First-principles data

Within r2SCAN+rVV10, polar Pca2₁ Hf0.5Zr0.5O2 containing Be on 3.12% of cation sites together with compensating O-site vacancies on 1.56% of O sites ((111)-oriented film at -2% biaxial strain, single Zr16Hf15BeO63 special quasirandom structure, lowest unconstrained polarization-switching path found for 32 formula units) is found to have a volume per cation site (at the transition state) of 32.93 Å³ and a theoretical band gap (at the transition state) of 4.36 eV.
Within r2SCAN+rVV10, polar orthorhombic (Pca21) ZrO2 with Lu on 6.25% of the cation sites and compensating vacancies on 1.56% of the O sites ((111) film at 0% biaxial strain, one quasi-random Zr30Lu2O63 cell, uniform polarization reversal with the polar and spacer layers swapping roles) is found to have a volume per cation site (at the transition state) of 34.08 Å³ and a theoretical band gap (at the transition state) of 4.08 eV.
Within r2SCAN+rVV10, polar orthorhombic (Pca21) Hf0.75Zr0.25O2 with Ti on 3.12% of the cation sites (stress-free, one quasi-random Hf23Zr8TiO64 cell, uniform polarization reversal through the tetragonal structure) is found to have a volume per cation site (at the transition state) of 33.29 Å³ and a theoretical band gap (at the transition state) of 3.75 eV.
Within r2SCAN+rVV10, polar orthorhombic (Pca21) ZrO2 with Ba on 6.25% of the cation sites and compensating vacancies on 3.12% of the O sites ((001) film at 0% biaxial strain, one quasi-random Zr30Ba2O62 cell, uniform polarization reversal with oxygen crossing the cation planes, through Pbcm) is found to have a volume per cation site (at the transition state) of 34.05 Å³ and a theoretical band gap (at the transition state) of 3.83 eV.
Within r2SCAN+rVV10, polar orthorhombic Hf0.5Zr0.5O2 (space group Pca2_1) with 12.5% of the cations replaced by Gd and 6.25% of the anions replaced by F (stress-free cell, one SQS of composition Hf14Zr14Gd4O60F4, uniform +P to -P reversal, polar ↔ spacer layers) (remark: 4f levels left out) is found to have a volume per cation site (at the transition state) of 34.73 Å³ and a theoretical band gap (at the transition state) of 4.58 eV.
Within r2SCAN+rVV10, wurtzite Zn0.67Mg0.33O doped with 4.17% Sr on the cation sites (stress-free, one Zn30Mg16Sr2O48 SQS, homogeneous ferroelectric reversal along the path through the layered-hexagonal nonpolar reference) is found to have a volume per cation site (at the transition state) of 23.05 Å³, a c/a ratio (at the transition state) of 1.308 and a theoretical band gap (at the transition state) of 2.05 eV.
Within r2SCAN+rVV10, wurtzite GaN with Zn on 16.7% of the cation sites and Zr on 16.7% of the cation sites ((0001) film at +2% biaxial strain, one quasi-random Ga32Zn8Zr8N48 cell, uniform polarization reversal through the layered hexagonal structure) is found to have a volume per cation site (at the transition state) of 23.25 Å³, a c/a ratio (at the transition state) of 1.452 and a theoretical band gap (at the transition state) of 1.66 eV.
Within r2SCAN+rVV10, wurtzite AlN co-doped with B (12.5% of cation sites) and Gd (12.5% of cation sites) (stress-free, one Al36B6Gd6N48 SQS, homogeneous ferroelectric reversal along the path through the layered-hexagonal nonpolar reference) (remark: 4f levels left out) is found to have a volume per cation site (at the transition state) of 21.31 Å³, a c/a ratio (at the transition state) of 1.281 and a theoretical band gap (at the transition state) of 2.60 eV.
Within r2SCAN+rVV10, non-polar orthorhombic (Pbcn) HfO2 with Al on 12.5% of the cation sites and W on 6.25% of the cation sites (stress-free, one quasi-random Hf26Al4W2O64 cell) is found to have a volume per cation site of 35.04 Å³.
Within r2SCAN+rVV10, polar Pca2₁ HfO2 containing Nd on 6.25% of cation sites together with compensating O-site vacancies on 1.56% of O sites ((111)-oriented film at -2% biaxial strain, single Hf30Nd2O63 special quasirandom structure, lowest unconstrained polarization-switching path found for 32 formula units) (remark: 4f levels left out) is found to have a volume per cation site (at the transition state) of 33.38 Å³ and a theoretical band gap (at the transition state) of 3.92 eV.
Within r2SCAN+rVV10, wurtzite ZnO with Mn on 33.3% of the cation sites (stress-free, one quasi-random Zn32Mn16O48 cell) (remark: an electronic state is unsure) is found to have a volume per cation site of 24.37 Å³, a c/a ratio of 1.605, a mean internal parameter u of 0.3807 and a net spin moment of the cell (from a start with parallel spins) of 80 μB.
Within r2SCAN+rVV10, gallium-doped Hf0.75Zr0.25O2, antipolar orthorhombic phase (Pbca), 12.5% of cation sites doped, 3.12% of oxygen sites vacant as compensation (fully relaxed Hf21Zr7Ga4O62 supercell, one special quasi-random structure) is found to have a volume per cation site of 32.59 Å³.
layered hexagonal (held flat) ZnO with Y on 4.17% of the cation sites and compensating vacancies on 2.08% of the cation sites (stress-free, one quasi-random Zn45Y2O48 cell) was studied in r2SCAN+rVV10, where its volume per cation site equals 22.56 Å³ and its c/a ratio equals 1.289.
Within r2SCAN+rVV10, polar orthorhombic (Pca21) ZrO2 (clamped to the polar phase's (101) plane at +2% biaxial strain, in its own lowest orientation) is found to have a volume per cation site of 34.68 Å³ and a mean in-plane stress (positive if tensile) of 6.6 GPa.
Within r2SCAN+rVV10, polar orthorhombic (Pca21) Hf0.5Zr0.5O2 with Sr on 3.12% of the cation sites and compensating vacancies on 1.56% of the O sites ((001) film at +3% biaxial strain, one quasi-random Zr16Hf15SrO63 cell, uniform polarization reversal with oxygen crossing the cation planes, through Pbcm) is found to have a volume per cation site (at the transition state) of 33.96 Å³ and a theoretical band gap (at the transition state) of 3.33 eV.
Within r2SCAN+rVV10, wurtzite GaN co-doped with Mg (8.33% of cation sites) and Ti (8.33% of cation sites) (biaxially strained (0%) (0001) film, single Ga40Mg4Ti4N48 SQS, coherent polarization reversal through the layered hexagonal phase) is found to have a volume per cation site (at the transition state) of 21.80 Å³, a c/a ratio (at the transition state) of 1.530 and a theoretical band gap (at the transition state) of 1.97 eV.
Within r2SCAN+rVV10, Sr-Ge codoped zincblende GaN with 4.17% and 4.17% of the cations replaced, respectively (fully relaxed Ga44Sr2Ge2N48 supercell, one special quasi-random structure) is found to have a volume per cation site of 23.22 Å³.
polar orthorhombic (Pca21) HfO2 with Sr on 6.25% of the cation sites and Mo on 6.25% of the cation sites (stress-free, single Hf28Sr2Mo2O64 special quasirandom structure, collective polarization reversal through the Pbcm intermediate with oxygen crossing the cation planes) was studied in r2SCAN+rVV10, where its volume per cation site (at the transition state) equals 32.94 Å³ and its theoretical band gap (at the transition state) equals 2.11 eV.
Within r2SCAN+rVV10, Na-Ga codoped zincblende ZnO with 4.17% and 4.17% of the cations replaced, respectively (fully relaxed Zn44Na2Ga2O48 supercell, one special quasi-random structure) is found to have a volume per cation site of 23.59 Å³.
polar orthorhombic (Pca21) ZrO2 with Al on 3.12% of the cation sites and V on 3.12% of the cation sites (fully relaxed Zr30AlVO64 supercell, one special quasi-random structure) was studied in r2SCAN+rVV10, where its volume per cation site equals 33.79 Å³ and its mean polar displacement of the anions from their fluorite sites equals 0.246 Å.
wurtzite AlN co-doped with Be (8.33% of cation sites) and Si (8.33% of cation sites) (stress-free, one Al40Be4Si4N48 SQS, homogeneous ferroelectric reversal along the path through the layered-hexagonal nonpolar reference) was studied in r2SCAN+rVV10, where its volume per cation site (at the transition state) equals 18.90 Å³, its c/a ratio (at the transition state) equals 1.288 and its theoretical band gap (at the transition state) equals 3.74 eV.
antipolar orthorhombic (Pbca) HfO2 with La on 6.25% of the cation sites and compensating vacancies on 1.56% of the O sites (clamped to the polar phase's (001) plane at +3% biaxial strain, in its own lowest orientation, one quasi-random Hf30La2O63 cell) was studied in r2SCAN+rVV10, where its volume per cation site equals 34.57 Å³ and its mean in-plane stress (positive if tensile) equals 9.9 GPa.
Within r2SCAN+rVV10, polar Pca2₁ Hf0.5Zr0.5O2 containing Mg on 6.25% of cation sites together with compensating O-site vacancies on 3.12% of O sites (ε = -2% (biaxial), (001) film, Hf15Zr15Mg2O62 SQS supercell, uniform P reversal, oxygen moving across the cation planes via a Pbcm structure) is found to have a volume per cation site (at the transition state) of 32.37 Å³ and a theoretical band gap (at the transition state) of 3.62 eV.
neodymium-doped ZrO2, antipolar orthorhombic phase (Pbca), 6.25% of cation sites doped, 1.56% of oxygen sites vacant as compensation (0% biaxial strain relative to the polar phase's (001) plane, lowest-energy orientation for this phase, one Zr30Nd2O63 SQS cell) was studied in r2SCAN+rVV10, where its volume per cation site equals 34.37 Å³ and its mean in-plane stress (positive if tensile) equals 1.6 GPa.
B3-type Zn0.67Mg0.33O:Ti with cation-site occupancies of 4.17% Ti and 4.17% compensating vacancies (fully relaxed Zn28Mg16Ti2O48 supercell, one special quasi-random structure) was studied in r2SCAN+rVV10, where its volume per cation site equals 23.64 Å³.
Within r2SCAN+rVV10, polar orthorhombic (Pca21) Hf0.5Zr0.5O2 with Ba on 3.12% of the cation sites and compensating vacancies on 1.56% of the O sites ((001) film at +1% biaxial strain, one quasi-random Zr16Hf15BaO63 cell, lowest unconstrained path found for polarization reversal in 32 formula units) is found to have a volume per cation site (at the transition state) of 34.34 Å³ and a theoretical band gap (at the transition state) of 4.44 eV.
Within r2SCAN+rVV10, polar orthorhombic Hf0.5Zr0.5O2 (space group Pca2_1) with 3.12% of the cations replaced by Sc and 1.56% of the anions replaced by F (stress-free cell, one SQS of composition Zr16Hf15ScO63F, uniform +P to -P reversal, polar ↔ spacer layers) (remark: another path to the same state is lower) is found to have a volume per cation site (at the transition state) of 35.74 Å³ and a theoretical band gap (at the transition state) of 5.13 eV.
Within r2SCAN+rVV10, polar orthorhombic (Pca21) HfO2 with Gd on 6.25% of the cation sites and compensating vacancies on 1.56% of the O sites ((111) film at -1% biaxial strain, one quasi-random Hf30Gd2O63 cell, uniform polarization reversal through the tetragonal structure) (remark: 4f levels left out) is found to have a volume per cation site (at the transition state) of 33.33 Å³ and a theoretical band gap (at the transition state) of 4.19 eV.
Within r2SCAN+rVV10, wurtzite AlN co-doped with B (8.33% of cation sites) and Gd (8.33% of cation sites) (0 GPa, one Al40B4Gd4N48 quasirandom supercell, lowest of the unconstrained ferroelectric switching paths found, 48 formula units) (remark: 4f levels left out) is found to have a volume per cation site (at the transition state) of 21.48 Å³, a c/a ratio (at the transition state) of 1.604 and a theoretical band gap (at the transition state) of 3.13 eV.
tin-doped tetragonal-phase ZrO2 (P42/nmc), doping level 6.25% of cation sites (+2% biaxial strain relative to the polar phase's (111) plane, lowest-energy orientation for this phase, one Zr30Sn2O64 SQS cell) was studied in r2SCAN+rVV10 (remark: the tetragonal cell is distorted, and is tetragonal only on average), where its volume per cation site equals 34.31 Å³ and its mean in-plane stress (positive if tensile) equals 2.6 GPa.
Within r2SCAN+rVV10, substoichiometric polar Pca2_1 Hf0.75Zr0.25O2 with uncompensated oxygen vacancies occupying 6.25% of the O sublattice (0 GPa, one Hf24Zr8O60 quasirandom supercell, lowest of the unconstrained ferroelectric switching paths found, 32 formula units) (remark: the saddle is unconfirmed) is found to have a volume per cation site (at the transition state) of 32.72 Å³ and a theoretical band gap (at the transition state) of 1.19 eV.
Within r2SCAN+rVV10, wurtzite Al0.67Sc0.33N co-doped with Zn (8.33% of cation sites) and Ti (8.33% of cation sites) (stress-free, one Al24Sc16Ti4Zn4N48 SQS, homogeneous ferroelectric reversal along the path through the layered-hexagonal nonpolar reference) is found to have a volume per cation site (at the transition state) of 22.52 Å³, a c/a ratio (at the transition state) of 1.286 and a theoretical band gap (at the transition state) of 1.08 eV.